With HSEsol, we obtain for Al3Ga2N3Sb2 (R3m) a theoretical bandgap of 0.00 eV.
Calculations on NaNO2 (Imm2) (+0.8% uniaxial strain along [001]) with BLYP+D3(BJ) yield an E_strained − E_unstrained of 0.187 meV/atom and a uniaxial normal stress (compression negative) of 0.587 GPa.
Calculations on Ir2NiCuAl4 (Cmmm) (+2.4% uniaxial strain along [010]) with LDA yield a density of states within about 0.2 eV of the Fermi energy of 0.312 states/eV per atom, an E_strained − E_unstrained of 3.107 meV/atom and a uniaxial normal stress (compression negative) of 2.709 GPa.
Calculations on In2Sb2SeTe5 (R3m) with r2SCAN+D3(BJ) (remark: doubtful: it includes the strain energy of another functional's geometry) yield a formation energy of -0.28 eV atom⁻¹.
Calculations on an isolated sheet of W2SSe3 with PW91 (remark: doubtful) yield a valence band maximum below the vacuum level of 5.16 eV.
Calculations on Pt4Zn3Ga3 (P2/m) with PET-OMAD-S (machine-learned potential) (remark: without LO-TO splitting) yield an ω_max(Γ) of 240 cm^-1.
With PBEsol, we obtain for Ca6PAs3 (R-3m) (remark: without LO-TO splitting) an ω_max(Γ) of 266 cm^-1.
Calculations on Pb2ZnF6 (I4/mmm) (at 2.5 GPa) with r2SCAN+rVV10 yield a theoretical minimum vertical band gap of 4.750 eV.